Calculated properties

Q: What does RPBE ΔSCF on r2SCAN+rVV10 geometries give for a Si atom (in Cl3Si; bonded to 3 Cl, and to N of the surface) of the adsorbed product of the step N-H* + SiCl4 → N-SiCl3* + HCl on TiN(111) slab capped by a complete layer of NH in place of the next N plane (coverage = 1.08/nm2) (remark: not checked against measurements; an idealized termination; the product may have lower forms)?
A: The EB(Si 2p3/2) + Φ(adsorbate-free surface) − EB(Si 2p3/2 of Si bonded to 4 Cl in gas-phase SiCl4) is -4.86 eV.

Task: estimate the r2SCAN ΔSCF on r2SCAN+rVV10 geometries result for a Si atom (in C6H18N3Si; bonded to 3 N, and to 2 Pd of the surface) of reacted SiH(NMe2)3 (split into C6H18N3Si (on Pd) and H (on Pd)) on pristine palladium (111) substrate (coverage = 0.95/nm2) (remark: not checked against measurements; other products may be lower).
Answer: core-level Si 2p3/2 binding-energy shift (relative to Si bonded to H and 3 N in gaseous SiH(NMe2)3, after adding the adsorbate-free surface's work function) -0.03 eV, initial-state part of the Si 2p3/2 shift (relative to Si bonded to H and 3 N in gaseous SiH(NMe2)3, after adding the adsorbate-free surface's work function) 2.65 eV and final-state (screening) part of the Si 2p3/2 shift (relative to Si bonded to H and 3 N in gaseous SiH(NMe2)3, after adding the adsorbate-free surface's work function) -2.68 eV

Task: estimate the PBEsol ΔSCF on r2SCAN+rVV10 geometries result for a Si atom (bonded to H and 3 C) of intact adsorbed SiHMe3 on clean (-111)-oriented monoclinic HfO2 surface (coverage = 0.76/nm2) (remark: not checked against measurements).
Answer: core-level Si 2p3/2 binding-energy shift (relative to Si bonded to H and 3 C in gaseous SiHMe3) -0.02 eV

Task: estimate the HSE06 ΔSCF on r2SCAN+rVV10 geometries result for a Si atom (in a molecule with no bond to the surface; bonded to 3 O and C) of intact adsorbed (3-aminopropyl)triethoxysilane on (0001) face of beta-Si3N4 bearing 6.0 NH2 and 6.0 NH species per square nanometre (coverage = 0.67/nm2) (remark: not checked against measurements).
Answer: core-level Si 2p3/2 binding-energy shift (relative to Si bonded to 3 O and C in gaseous APTES) -0.57 eV

Task: estimate the PBEsol ΔSCF on r2SCAN+rVV10 geometries result for a Si atom (bonded to 3 O of the surface) of reacted SiCl2 (split into Si (on O) and 2 × Cl (on Al)) on Al2O3(0001) (α phase, clean surface) (coverage = 0.73/nm2) (remark: not checked against measurements; other products may be lower).
Answer: Si 2p3/2 binding energy shift relative to Si bonded to 2 Cl in gas-phase SiCl2 -2.87 eV

Task: estimate the r2SCAN ΔSCF on r2SCAN+rVV10 geometries result for a Si atom (bonded to 2 H and 2 N, and to 2 Cu of the surface) of intact adsorbed SiH2(NEt2)2 on pristine copper (111) substrate (coverage = 0.67/nm2) (remark: not checked against measurements).
Answer: core-level Si 2p3/2 binding-energy shift (relative to Si bonded to 2 H and 2 N in gaseous SiH2(NEt2)2, after adding the adsorbate-free surface's work function) -0.53 eV, initial-state part of the Si 2p3/2 shift (relative to Si bonded to 2 H and 2 N in gaseous SiH2(NEt2)2, after adding the adsorbate-free surface's work function) 2.24 eV and final-state (screening) part of the Si 2p3/2 shift (relative to Si bonded to 2 H and 2 N in gaseous SiH2(NEt2)2, after adding the adsorbate-free surface's work function) -2.77 eV

Q: What does r2SCAN ΔSCF on r2SCAN+rVV10 geometries give for a Si atom (in C2H6Si; bonded to 2 C, and to 3 Ta of the surface) of reacted SiMe3Cl (split into C2H6Si (on Ta), CH3 (on Ta) and Cl (on Ta)) on bare θ-TaN(0001), ending in Ta (coverage = 1.12/nm2) (remark: not checked against measurements; the surface is metastable, as it has a lower form; other products may be lower)?
A: The vacuum-referenced Si 2p3/2 binding-energy shift (work function of the adsorbate-free surface added) vs. Si bonded to 3 C and Cl in gas-phase trimethylsilyl chloride is -2.43 eV, the initial-state part of the Si 2p3/2 shift (relative to Si bonded to 3 C and Cl in gaseous SiMe3Cl, after adding the adsorbate-free surface's work function) is 1.01 eV and the final-state (screening) part of the Si 2p3/2 shift (relative to Si bonded to 3 C and Cl in gaseous SiMe3Cl, after adding the adsorbate-free surface's work function) is -3.44 eV.

Q: What does RPBE ΔSCF on r2SCAN+rVV10 geometries give for a Si atom (in Cl3Si; bonded to 3 Cl, and to Pt of the surface) of the adsorbed product of the step SiCl4 → SiCl3* + Cl* on bare Pt(111) (coverage 0.94 per nm²) (remark: not checked against measurements; the program warned about the relaxation's electronic state; the product may have lower forms)?
A: The EB(Si 2p3/2) + Φ(adsorbate-free surface) − EB(Si 2p3/2 of Si bonded to 4 Cl in gas-phase SiCl4) is -3.04 eV.